Calculated properties

SiSnGe2O8 (P2/m)
functional: PBEsol
theoretical minimum vertical band gap: 1.718 eV

AlB7N8 (Pmm2), 1 GPa
functional: HSE06@PBE
theoretical minimum vertical band gap: 4.050 eV

InCu7O4 (C2/m), +1.5% biaxial strain in the (001) plane
functional: PBEsol
theoretical minimum vertical band gap: 0.557 eV

BiSbSeTe2, sheet, +3.2% uniaxial strain in its plane, at right angles to a shortest lattice vector
functional: PBEsol
theoretical minimum vertical band gap: 0.859 eV

ScBN2 (Pmm2)
functional: LDA
theoretical minimum vertical band gap: 0.825 eV

BiAsSe2Te (R3m)
functional: GW (G0W0@PBEsol)
theoretical minimum vertical band gap: 0.646 eV

Hf3S5Se, two-dimensional (2D) nanosheet, +1.5% in-plane biaxial strain
functional: PBEsol
theoretical minimum vertical band gap: 1.704 eV

K5AuO2I2 (Pbam), 2 GPa
functional: PBE0
theoretical minimum vertical band gap: 4.532 eV